When interstitial O next to a S substitutional on O in low quartz (SiO2) (charge 0, C1 symmetry, local vibrational mode: the only one, mainly a stretch of Si-O, in a phonon gap) is calculated with DFT-r2SCAN (remark: its lab check passed, but had no case like this), the ν_harm(¹⁸O) − ν_harm(¹⁶O) for isotopic substitution of the defect O is -32.4 1/cm and the Δω_harm (²⁸Si→³⁰Si, one Si at 1.63 Å from defect O) is -8.5 1/cm.

We ran DFT-r2SCAN on interstitial H next to a C substitutional on O in monoclinic HfO2 (charge +3, at a 3-fold site of O, C1 symmetry, local vibrational mode: the 4th highest of 5) (remark: its lab check passed, but had no case like this) and found that its harmonic isotopic shift Δν relative to ¹²C on ¹³C labeling of the defect's C atom is -21.9 1/cm and its change in harmonic vibrational frequency on ¹⁸O labelling of one ¹⁶O lying 1.43 Å from the C of the defect is -13.7 1/cm.

We ran DFT-r2SCAN on Ga on Si's site next to interstitial O in 4H-SiC (space group P63mc) (4H polytype, charge +1, Cs symmetry, local vibrational mode: the 3rd highest of 3, mainly a stretch of Si-O, in a phonon gap) (remark: its lab check passed, but had no case like this) and found that its ν_harm(¹⁸O) − ν_harm(¹⁶O) for isotopic substitution of the defect O is -11.5 1/cm and its Δω_harm (²⁸Si→³⁰Si, one Si at 1.69 Å from defect O) is -5.5 1/cm.

We ran DFT-r2SCAN on a substitutional Pt atom next to a substitutional B atom in diamond cubic Si (space group Fd-3m, no. 227) (charge 0, Cs but nearly C3v symmetry, local vibrational mode: the highest of 2, mainly a stretch of Si-B) and found that its Δω_harm (¹¹B→¹⁰B at defect B) is 23.2 1/cm and its Δω_harm (²⁸Si→³⁰Si, one Si at 2.05 Å from defect B) is -3.4 1/cm.

We ran DFT-r2SCAN on an O-site vacancy next to a C substitutional on O in bixbyite In2O3 (charge 0, C1 symmetry, local vibrational mode: the only one found about its light atoms) (remark: its lab check passed, but had no case like this; the defect has a further local mode, which wasn't calculated) and found that its harmonic isotopic shift Δν relative to ¹²C on ¹³C labeling of the defect's C atom is -26.5 1/cm.

When an O substitutional on N next to a C substitutional on Si in beta-Si3N4 (space group P63/m, no. 176) (charge -1, C1 symmetry, local vibrational mode: the highest of 2, mainly a stretch of N-C, in a phonon gap) is calculated with DFT-r2SCAN (remark: its lab check passed, but had no case like this), the harmonic isotopic shift Δν relative to ¹²C on ¹³C labeling of the defect's C atom is -3.9 1/cm and the Δω_harm (¹⁴N → ¹⁵N at an N site 1.54 Å from the defect C) is -10.1 1/cm.

We ran DFT-r2SCAN on interstitial H next to interstitial N in wurtzite GaN (space group P63mc) (charge +1, C1 symmetry, local vibrational mode: the 4th highest of 7, a bend or wag of H across its bond to N) and found that its harmonic frequency shift on replacing the defect's hydrogen with deuterium is -300.6 1/cm, its harmonic frequency ratio r = ω(H)/ω(D) for deuterium substitution of the defect's hydrogen is 1.367 and its harmonic wavenumber shift Δν for ¹⁵N-for-¹⁴N substitution at the defect's nitrogen atom is -1.4 1/cm.

When interstitial H next to a Ga substitutional on Al in wurtzite AlN (space group P63mc, no. 186) (charge +1, Cs symmetry, local vibrational mode: the only one, mainly a stretch of N-H) is calculated with DFT-r2SCAN (remark: the structure may be metastable in r2SCAN), the harmonic frequency shift on replacing the defect's hydrogen with deuterium is -976.9 1/cm, the harmonic frequency ratio r = ω(H)/ω(D) for deuterium substitution of the defect's hydrogen is 1.375 and the Δω_harm (¹⁴N → ¹⁵N at an N site 1.01 Å from the defect H) is -6.7 1/cm.